Task: estimate the r²SCAN ΔSCF on r²SCAN+rVV10 geometries result for a surface W atom (bonded to 10 W, and to C of the adsorbate; 0.1 Å above the adsorbate-free surface's top heavy atom; one of 3 alike) beside the adsorbed product of the step Co(C5H5)(CO)* → Co(C5H5)* + CO* (earlier: CoCp(CO)2 dissociates at its bond to CO) on pristine W(110) (coverage 0.88 per nm²) (remark: its lab check passed, but had no case like this; the product may have lower forms).
Answer: W 4f7/2 core-level binding energy (CLBE, Fermi-level reference, aligned to one measured peak) 31.20 eV, E$_{B}$(W 4f7/2) − E$_{B}$(substrate W 4f7/2) -0.19 eV, W 4f7/2 initial-state shift vs. the substrate line -0.16 eV and final-state term of ΔE$_{B}$(W 4f7/2) relative to the substrate peak -0.03 eV